Calculated properties

When Cr6 O1 (space group P-31m, #162) is calculated with HSE06, the N(E) within ~0.2 eV of EF is 0.370 states/eV per atom, the single-crystal elastic constant C11 is 307.8 GPa, the single-crystal elastic constant C12 is 277.2 GPa, the single-crystal elastic constant C13 is 220.0 GPa, the single-crystal elastic constant C33 is 484.0 GPa and the single-crystal elastic constant C44 is -338.1 GPa.